Simulation summary

* GaInS2, sheet: PBE0@PBE (remark: doubtful) electron affinity χ 3.50 eV
* PbSnI6, sheet, +1.2% biaxial strain in its plane: DFT (LDA) electron affinity χ 5.52 eV